[r2SCAN+rVV10] LaAl3Br12 (P3_121): bulk modulus divided by modulus of rigidity = 2.03, longitudinal acoustic velocity = 2.14 km s⁻¹, S-wave velocity VS = 1.17 km s⁻¹, Debye sound velocity vD = 1.30 km s⁻¹, Debye temperature (ΘD) = 118 K, minimum lattice contribution to the thermal conductivity = 0.23 W/m-K
[DFT (r2SCAN)] Mn2CoIr (I-4m2) (remark: metallic, and in good metals electrons carry most of the heat): bulk modulus divided by modulus of rigidity = 1.71, longitudinal acoustic velocity = 4.94 km s⁻¹, S-wave velocity VS = 2.83 km s⁻¹, Debye sound velocity vD = 3.15 km s⁻¹, Debye temperature (ΘD) = 398 K, minimum lattice contribution to the thermal conductivity = 1.1 W/m-K
[DFT (r2SCAN)] VAlB4 (Immm) (remark: metallic, and in good metals electrons carry most of the heat): bulk modulus divided by modulus of rigidity = 1.16, longitudinal acoustic velocity = 10.7 km s⁻¹, S-wave velocity VS = 6.78 km s⁻¹, Debye sound velocity vD = 7.46 km s⁻¹, Debye temperature (ΘD) = 1104 K, minimum lattice contribution to the thermal conductivity = 3.3 W/m-K
[DFT (r2SCAN)] NaSbP2S6 (P2_1/c): bulk modulus divided by modulus of rigidity = 1.74, longitudinal acoustic velocity = 3.50 km s⁻¹, S-wave velocity VS = 2.00 km s⁻¹, Debye sound velocity vD = 2.22 km s⁻¹, Debye temperature (ΘD) = 232 K, minimum lattice contribution to the thermal conductivity = 0.51 W/m-K
[DFT (r2SCAN)] Ag2Ga2GeO6 (C2/m): bulk modulus divided by modulus of rigidity = 3.35, longitudinal acoustic velocity = 5.27 km s⁻¹, S-wave velocity VS = 2.44 km s⁻¹, Debye sound velocity vD = 2.74 km s⁻¹, Debye temperature (ΘD) = 351 K, minimum lattice contribution to the thermal conductivity = 1.0 W/m-K
[r2SCAN+rVV10] LaYSb2 (R-3m) (remark: metallic, and in good metals electrons carry most of the heat): bulk modulus divided by modulus of rigidity = 1.69, longitudinal acoustic velocity = 4.24 km s⁻¹, S-wave velocity VS = 2.44 km s⁻¹, Debye sound velocity vD = 2.71 km s⁻¹, Debye temperature (ΘD) = 254 K, minimum lattice contribution to the thermal conductivity = 0.50 W/m-K
[DFT (r2SCAN)] ZrPdGa5 (P4/mmm) (remark: metallic, and in good metals electrons carry most of the heat): bulk modulus divided by modulus of rigidity = 2.86, longitudinal acoustic velocity = 4.55 km s⁻¹, S-wave velocity VS = 2.22 km s⁻¹, Debye sound velocity vD = 2.49 km s⁻¹, Debye temperature (ΘD) = 287 K, minimum lattice contribution to the thermal conductivity = 0.75 W/m-K
[DFT (r2SCAN)] Nd2Te4O11 (C2/c): bulk modulus divided by modulus of rigidity = 1.51, longitudinal acoustic velocity = 4.09 km s⁻¹, S-wave velocity VS = 2.43 km s⁻¹, Debye sound velocity vD = 2.69 km s⁻¹, Debye temperature (ΘD) = 321 K, minimum lattice contribution to the thermal conductivity = 0.80 W/m-K
[DFT (r2SCAN)] ordered Mg0.5Hg0.5S (R3m): bulk modulus divided by modulus of rigidity = 3.40, longitudinal acoustic velocity = 4.07 km s⁻¹, S-wave velocity VS = 1.87 km s⁻¹, Debye sound velocity vD = 2.11 km s⁻¹, Debye temperature (ΘD) = 217 K, minimum lattice contribution to the thermal conductivity = 0.52 W/m-K
[DFT (r2SCAN)] ZrIrSn (P-62m) (remark: metallic, and in good metals electrons carry most of the heat): bulk modulus divided by modulus of rigidity = 2.50, longitudinal acoustic velocity = 4.79 km s⁻¹, S-wave velocity VS = 2.44 km s⁻¹, Debye sound velocity vD = 2.74 km s⁻¹, Debye temperature (ΘD) = 304 K, minimum lattice contribution to the thermal conductivity = 0.75 W/m-K
[DFT (r2SCAN)] Ba2RhPtIn4 (Amm2) (remark: metallic, and in good metals electrons carry most of the heat): bulk modulus divided by modulus of rigidity = 1.95, longitudinal acoustic velocity = 3.18 km s⁻¹, S-wave velocity VS = 1.75 km s⁻¹, Debye sound velocity vD = 1.95 km s⁻¹, Debye temperature (ΘD) = 195 K, minimum lattice contribution to the thermal conductivity = 0.42 W/m-K
[DFT (r2SCAN)] Y2FeRh2Ir2B4 (Fmmm) (remark: metallic, and in good metals electrons carry most of the heat): bulk modulus divided by modulus of rigidity = 1.80, longitudinal acoustic velocity = 6.00 km s⁻¹, S-wave velocity VS = 3.39 km s⁻¹, Debye sound velocity vD = 3.77 km s⁻¹, Debye temperature (ΘD) = 477 K, minimum lattice contribution to the thermal conductivity = 1.3 W/m-K
[DFT (r2SCAN)] LaScSn6 (P4/mmm) (remark: metallic, and in good metals electrons carry most of the heat): bulk modulus divided by modulus of rigidity = 3.43, longitudinal acoustic velocity = 3.45 km s⁻¹, S-wave velocity VS = 1.58 km s⁻¹, Debye sound velocity vD = 1.78 km s⁻¹, Debye temperature (ΘD) = 179 K, minimum lattice contribution to the thermal conductivity = 0.42 W/m-K
[DFT (r2SCAN)] ordered Ba1.5Ca1.5Ag2 (Amm2) (remark: metallic, and in good metals electrons carry most of the heat): bulk modulus divided by modulus of rigidity = 2.46, longitudinal acoustic velocity = 2.86 km s⁻¹, S-wave velocity VS = 1.47 km s⁻¹, Debye sound velocity vD = 1.64 km s⁻¹, Debye temperature (ΘD) = 150 K, minimum lattice contribution to the thermal conductivity = 0.30 W/m-K
[DFT (r2SCAN)] LaScZnAl (F-43m) (remark: metallic, and in good metals electrons carry most of the heat): bulk modulus divided by modulus of rigidity = 1.60, longitudinal acoustic velocity = 4.78 km s⁻¹, S-wave velocity VS = 2.79 km s⁻¹, Debye sound velocity vD = 3.10 km s⁻¹, Debye temperature (ΘD) = 323 K, minimum lattice contribution to the thermal conductivity = 0.71 W/m-K
[DFT (r2SCAN)] SrCaCuSi3 (Fmmm) (remark: metallic, and in good metals electrons carry most of the heat): bulk modulus divided by modulus of rigidity = 1.27, longitudinal acoustic velocity = 6.35 km s⁻¹, S-wave velocity VS = 3.94 km s⁻¹, Debye sound velocity vD = 4.34 km s⁻¹, Debye temperature (ΘD) = 466 K, minimum lattice contribution to the thermal conductivity = 1.0 W/m-K
[DFT (r2SCAN)] La2PtGa3 (Pmm2) (remark: metallic, and in good metals electrons carry most of the heat): bulk modulus divided by modulus of rigidity = 2.68, longitudinal acoustic velocity = 3.82 km s⁻¹, S-wave velocity VS = 1.91 km s⁻¹, Debye sound velocity vD = 2.14 km s⁻¹, Debye temperature (ΘD) = 222 K, minimum lattice contribution to the thermal conductivity = 0.52 W/m-K
[r2SCAN+rVV10] C8H8HoNO9 (P-1): bulk modulus divided by modulus of rigidity = 2.00, longitudinal acoustic velocity = 4.42 km s⁻¹, S-wave velocity VS = 2.42 km s⁻¹, Debye sound velocity vD = 2.70 km s⁻¹, Debye temperature (ΘD) = 378 K, minimum lattice contribution to the thermal conductivity = 1.1 W/m-K
[DFT (r2SCAN)] MnFe3P4 (Pm) (remark: metallic, and in good metals electrons carry most of the heat): bulk modulus divided by modulus of rigidity = 1.20, longitudinal acoustic velocity = 7.33 km s⁻¹, S-wave velocity VS = 4.60 km s⁻¹, Debye sound velocity vD = 5.07 km s⁻¹, Debye temperature (ΘD) = 668 K, minimum lattice contribution to the thermal conductivity = 1.8 W/m-K
[r2SCAN+rVV10] Ba6Te5Se (C2/m): bulk modulus divided by modulus of rigidity = 1.73, longitudinal acoustic velocity = 3.41 km s⁻¹, S-wave velocity VS = 1.95 km s⁻¹, Debye sound velocity vD = 2.17 km s⁻¹, Debye temperature (ΘD) = 186 K, minimum lattice contribution to the thermal conductivity = 0.34 W/m-K
[DFT (r2SCAN)] L21 Ru2CrSi: bulk modulus divided by modulus of rigidity = 1.64, longitudinal acoustic velocity = 7.32 km s⁻¹, S-wave velocity VS = 4.24 km s⁻¹, Debye sound velocity vD = 4.71 km s⁻¹, Debye temperature (ΘD) = 601 K, minimum lattice contribution to the thermal conductivity = 1.6 W/m-K
[DFT (r2SCAN)] YMn2BC (Cm) (remark: metallic, and in good metals electrons carry most of the heat): bulk modulus divided by modulus of rigidity = 1.33, longitudinal acoustic velocity = 6.79 km s⁻¹, S-wave velocity VS = 4.16 km s⁻¹, Debye sound velocity vD = 4.59 km s⁻¹, Debye temperature (ΘD) = 592 K, minimum lattice contribution to the thermal conductivity = 1.6 W/m-K
[r2SCAN+rVV10] SrSn3Se4 (Cmmm): bulk modulus divided by modulus of rigidity = 1.87, longitudinal acoustic velocity = 4.02 km s⁻¹, S-wave velocity VS = 2.24 km s⁻¹, Debye sound velocity vD = 2.50 km s⁻¹, Debye temperature (ΘD) = 245 K, minimum lattice contribution to the thermal conductivity = 0.51 W/m-K
[r2SCAN+U] BiVO3F (P2_1/c): bulk modulus divided by modulus of rigidity = 1.69, longitudinal acoustic velocity = 4.17 km s⁻¹, S-wave velocity VS = 2.40 km s⁻¹, Debye sound velocity vD = 2.66 km s⁻¹, Debye temperature (ΘD) = 331 K, minimum lattice contribution to the thermal conductivity = 0.87 W/m-K
[r2SCAN+U] SrCaV(PO4)2 (P-1): bulk modulus divided by modulus of rigidity = 1.99, longitudinal acoustic velocity = 6.06 km s⁻¹, S-wave velocity VS = 3.32 km s⁻¹, Debye sound velocity vD = 3.71 km s⁻¹, Debye temperature (ΘD) = 473 K, minimum lattice contribution to the thermal conductivity = 1.3 W/m-K
[DFT (r2SCAN)] lammerite (Cu3(AsO4)2) (P2_1/c): bulk modulus divided by modulus of rigidity = 2.22, longitudinal acoustic velocity = 5.80 km s⁻¹, S-wave velocity VS = 3.07 km s⁻¹, Debye sound velocity vD = 3.44 km s⁻¹, Debye temperature (ΘD) = 454 K, minimum lattice contribution to the thermal conductivity = 1.3 W/m-K
[DFT (r2SCAN)] MgAuGa (P-62m) (remark: metallic, and in good metals electrons carry most of the heat): bulk modulus divided by modulus of rigidity = 2.57, longitudinal acoustic velocity = 3.80 km s⁻¹, S-wave velocity VS = 1.92 km s⁻¹, Debye sound velocity vD = 2.16 km s⁻¹, Debye temperature (ΘD) = 246 K, minimum lattice contribution to the thermal conductivity = 0.63 W/m-K
[DFT (r2SCAN)] MoCr4Ir (F-43m) (remark: metallic, and in good metals electrons carry most of the heat): bulk modulus divided by modulus of rigidity = 2.52, longitudinal acoustic velocity = 5.98 km s⁻¹, S-wave velocity VS = 3.05 km s⁻¹, Debye sound velocity vD = 3.41 km s⁻¹, Debye temperature (ΘD) = 438 K, minimum lattice contribution to the thermal conductivity = 1.2 W/m-K
[DFT (r2SCAN)] Zr6GaTe (I4/mmm) (remark: metallic, and in good metals electrons carry most of the heat): bulk modulus divided by modulus of rigidity = 2.63, longitudinal acoustic velocity = 4.68 km s⁻¹, S-wave velocity VS = 2.35 km s⁻¹, Debye sound velocity vD = 2.64 km s⁻¹, Debye temperature (ΘD) = 282 K, minimum lattice contribution to the thermal conductivity = 0.67 W/m-K
[DFT (r2SCAN)] La3YIn4 (P4/mmm) (remark: metallic, and in good metals electrons carry most of the heat): bulk modulus divided by modulus of rigidity = 2.22, longitudinal acoustic velocity = 3.58 km s⁻¹, S-wave velocity VS = 1.90 km s⁻¹, Debye sound velocity vD = 2.12 km s⁻¹, Debye temperature (ΘD) = 204 K, minimum lattice contribution to the thermal conductivity = 0.43 W/m-K
[r2SCAN+U+rVV10] C12H18Mn3N4O18 (P-1): bulk modulus divided by modulus of rigidity = 2.11, longitudinal acoustic velocity = 5.11 km s⁻¹, S-wave velocity VS = 2.76 km s⁻¹, Debye sound velocity vD = 3.08 km s⁻¹, Debye temperature (ΘD) = 438 K, minimum lattice contribution to the thermal conductivity = 1.4 W/m-K
[DFT (r2SCAN)] NbMo2Ge6 (C222) (remark: metallic, and in good metals electrons carry most of the heat): bulk modulus divided by modulus of rigidity = 1.41, longitudinal acoustic velocity = 6.16 km s⁻¹, S-wave velocity VS = 3.72 km s⁻¹, Debye sound velocity vD = 4.12 km s⁻¹, Debye temperature (ΘD) = 492 K, minimum lattice contribution to the thermal conductivity = 1.2 W/m-K